## V_O + H + F complex near the a-HfO<sub>2</sub>/a-InGaZnO<sub>4</sub> interface, 5.7 Å into the amorphous HfO2 from interface 1
HSE06 hybrid DFT results
remark: one site in one model; shallow levels aren't counted
equilibrium charge state over the entire bandgap of amorphous InGaZnO<sub>4</sub>: 2 e